First-principles data

- Ga2PSb (space group P3m1): PBE volume 25.3 Å³ per atom